Calculated properties

According to r²SCAN+rVV10, Ni(100) slab, initially bare, with N surface coverage of 8.3 atoms per square nanometre (0.96 nm² surface cell) (remark: from a provisional projection; its electronic state is in doubt) has a mean ICOHP of the intact back bonds to Ni before the modification (surface Ni bonded to 2 N of the added atoms) of -1.15 eV and a mean ICOHP of the intact back bonds to Ni after the modification (surface Ni bonded to 2 N of the added atoms) of -0.75 eV.

At the r²SCAN+rVV10 level, NiAl(110) + 13.0 F/nm² (adsorbed on the bare surface) (0.92 nm² surface cell) (remark: a rebuilt layer, which a real surface needn't reach; from a provisional projection) shows a mean ICOHP of the intact back bonds to Ni before the modification (lifted surface Al bonded to 2 F of the added atoms) of -1.42 eV and a mean ICOHP of the intact back bonds to Ni after the modification (lifted surface Al bonded to 2 F of the added atoms) of -2.56 eV.